Calculated properties

rev-vdW-DF2//r²SCAN+rVV10 predicts that the reaction [C5H7O2]* + Ti(NMe2)4 → NMe2* + [C5H7O2]Ti(NMe2)3 (Ti(NMe2)4 = tetrakis(dimethylamido)titanium) at a full inhibitor layer of acetylacetone (enol) (bound by Hacac + NH2* → C5H7O2* + NH3; 3.4 per nm²) on amorphous Si3N4 surface with 4.3 NH2 nm⁻² and 4.3 NH nm⁻² (1.16 nm² cell) (remark: not checked against measurements; from a constrained structure, not a true saddle; its edge-sharing tetrahedra may be unusually reactive; one patch of a glass that a learned potential made; the slab has a lower form) has a transition-state energy relative to the separated reactants of 4.77 eV and an energy barrier with respect to the adsorbed state of 5.44 eV.
ωB97M-V//r²SCAN+rVV10 predicts that the reaction Mo(CO)6 → Mo(CO)5* + CO at a full inhibitor layer of methanesulfonic acid (bound by MeSO3H + OH* → CH3SO3* + H2O; 3.6 per nm²), less one molecule per cell, on amorphous Al2O3 with 7.2 OH per nm² (1.11 nm² cell) (remark: not checked against measurements; from a constrained structure, not a true saddle; one patch of a glass that a learned potential made; the slab has a lower form) has a transition-state energy relative to the separated reactants of 0.94 eV and an energy barrier with respect to the adsorbed state of 1.77 eV.
optB88-vdW//r²SCAN+rVV10 gives the reaction O-[C6H12BO2]* + MoO2Cl2 → O-MoOCl2(O[C6H12BO2])* at a full inhibitor layer of pinacolborane (bound by HBpin + H* → BC6H12O2* + H2; 2.8 per nm²) on a-SiO2 with a surface OH coverage of 4.1 per nm² (1.45 nm² cell) (remark: not checked against measurements; an unconfirmed saddle; one patch of a glass that a learned potential made; the reference layer relaxed to a lower form; the slab has a lower form) a transition-state energy relative to the separated reactants of 0.46 eV and an energy barrier with respect to the adsorbed state of 1.06 eV.
rev-vdW-DF2//r²SCAN+rVV10 gives the reaction Mo(C6H6)2 → C12H11Mo* + H* (by C-H scission) on W(110) (clean surface) (1.13 nm² cell) (remark: r2SCAN+rVV10 missed its lab check on barriers; a structure isn't fully relaxed; crowded by its periodic images) a transition-state energy relative to the separated reactants of -3.19 eV.
r²SCAN+rVV10 predicts that the reaction RuCpEt(CO)2 → C9H9O2Ru* + H* (by C-H scission; RuCpEt(CO)2 = dicarbonyl(cyclopentadienyl)(ethyl)ruthenium) at a full inhibitor layer of butanethiol (bound by BuSH → C4H9S* + ½ H2; 5.7 per nm²) on Ru(0001) (clean surface) (1.57 nm² cell) (remark: not checked against measurements; from a constrained structure, not a true saddle; the inhibitors move aside, over an unknown barrier) has a transition-state energy relative to the separated reactants of 4.73 eV, an energy barrier with respect to the adsorbed state of 5.14 eV and an inhibitor-induced shift in transition-state energy (inhibited minus uninhibited surface, each at its best site) of 7.77 eV.
optB88-vdW//r²SCAN+rVV10 gives the reaction O-H* + Ru(tmm)(CO)3 → O-Ru(CO)3(tmm·H)* (Ru(tmm)(CO)3 = tricarbonyl(trimethylenemethane)ruthenium) at a full inhibitor layer of acetylacetone (enol) (bound by Hacac + OH* → C5H7O2* + H2O; 2.0 per nm²), less one molecule per cell, on a-TiO2 with a surface OH coverage of 4.1 per nm² (1.46 nm² cell) (remark: not checked against measurements; one patch of a glass that a learned potential made) a transition-state energy relative to the separated reactants of 0.15 eV, an energy barrier with respect to the adsorbed state of 1.11 eV, an inhibitor-induced shift in transition-state energy (inhibited minus uninhibited surface, each at its best site) of 0.05 eV and a reaction energy to the adsorbed products, relative to the separated reactants of -0.75 eV.
optB88-vdW//r²SCAN+rVV10 gives the reaction SiH2I2 → SiH2I* + I* at a full inhibitor layer of aniline (bound by aniline → C6H6N* + ½ H2; 4.5 per nm²), less one molecule per cell, on clean TiN(100) surface (1.78 nm² cell) (remark: not checked against measurements; an unconfirmed saddle) a transition-state energy relative to the separated reactants of -0.49 eV and an energy barrier with respect to the adsorbed state of 0.41 eV.
r²SCAN+rVV10 gives the reaction Ru(EtCp)2 → Ru(EtCp)* + EtCp* (Ru(EtCp)2 = bis(ethylcyclopentadienyl)ruthenium) at a full inhibitor layer of butylphosphonic acid (bound by BuPO3H2 → PC4H10O3* + ½ H2; 5.4 per nm²), less one molecule per cell, on Cu(111) (clean surface) (1.48 nm² cell) (remark: not checked against measurements; a surface atom is drawn up, over an unknown barrier; from a constrained structure, not a true saddle; the inhibitors move aside, over an unknown barrier; the reference layer relaxed to a lower form) a transition-state energy relative to the separated reactants of 3.78 eV, an energy barrier with respect to the adsorbed state of 4.31 eV and an inhibitor-induced shift in transition-state energy (inhibited minus uninhibited surface, each at its best site) of 3.91 eV.
optB88-vdW//r²SCAN+rVV10 predicts that the reaction Ru(EtCp)2 → Ru(EtCp)* + EtCp* (Ru(EtCp)2 = bis(ethylcyclopentadienyl)ruthenium) at a full inhibitor layer of 3-hexyne (bound by hexyne → C6H9* + ½ H2; 3.3 per nm²), less one molecule per cell, on bare Mo(110) (1.54 nm² cell) (remark: not checked against measurements; from a constrained structure, not a true saddle; the inhibitors move aside, over an unknown barrier) has a transition-state energy relative to the separated reactants of 1.08 eV, an energy barrier with respect to the adsorbed state of 1.96 eV and an inhibitor-induced shift in transition-state energy (inhibited minus uninhibited surface, each at its best site) of 3.26 eV.
ωB97M-V//r²SCAN+rVV10 gives the reaction O-H* + HfCp(OMe)3 → O-Hf(OMe)3* + CpH (HfCp(OMe)3 = (cyclopentadienyl)trimethoxohafnium) at a full inhibitor layer of bis(dimethylamino)dimethylsilane (bound by SiMe2(NMe2)2 + H* → SiC4H12N* + C2H7N; 1.7 per nm²), less one molecule per cell, on amorphous HfO2 with 6.7 OH per nm² (1.19 nm² cell) (remark: not checked against measurements; a higher saddle may lie on the way; one patch of a glass that a learned potential made) a transition-state energy relative to the separated reactants of -0.68 eV, an energy barrier with respect to the adsorbed state of 1.54 eV and an inhibitor-induced shift in transition-state energy (inhibited minus uninhibited surface, each at its best site) of 0.83 eV.
r²SCAN+rVV10 predicts that the reaction Si-O + NH3 → Si-NH2 + H-O of one molecule with one Si-O bond in amorphous Al2SiO5 (at one 1.6 Å bond picked for a low product, with the attacked Si bonded to 4 O, and the leaving O to 1 Si and 1 Al at an angle of 156° to the bond) (remark: barely checked against measurements; a learned potential made the glass; other bonds change too; probably about 0.2 eV too low, to judge by coupled cluster on molecules; the search is unsure in glasses with a metal; the highest of 3 saddles; a higher saddle may lie on the way) has a transition-state energy relative to the gas-phase molecule and pristine glass of 0.98 eV.